With PET-OMAD-S (machine-learned potential), we obtain for CuIn<sub>6</sub>Sb<sub>2</sub> [#174] an energy relative to the P-62m ordering with 50% unlike pairs of 23.27 meV per atom.
With r2SCAN+SOC, we obtain for Hf<sub>6</sub>SnBi<sub>2</sub> [#190] (remark: doubtful: it includes the strain energy of another functional's geometry) an energy relative to the P-62m ordering with 50% unlike pairs of 33.93 meV per atom.
Calculations on Zr<sub>6</sub>GeSb<sub>2</sub> [#189] (P-62m atomic arrangement with 42% mixed pairs) with DFT-PBEsol (remark: doubtful: a label or description may not fit the structure that was computed) yield an energy relative to the P-62m ordering with 50% unlike pairs of 75.02 meV per atom.
Calculations on CoAl<sub>6</sub>Ge<sub>2</sub> [#189] (P-62m atomic arrangement with 42% mixed pairs) with DFT-HSE06 (remark: doubtful: it includes the strain energy of another functional's geometry) yield an energy relative to the P-62m ordering with 50% unlike pairs of 167.3 meV per atom.